First-principles data

[r²SCAN] Si+Sn co-substituted ZrO2 with the tetragonal P42/nmc structure (cation-site fractions: 6.25% Si, 6.25% Sn), fully relaxed Zr28Si2Sn2O64 supercell, one special quasi-random structure (remark: the same calculation in r2SCAN+rVV10 missed its lab check; the monoclinic phase is strongly distorted; a more distorted form of the stress-free monoclinic phase is lower): E − E_mono = -24.7 meV per formula unit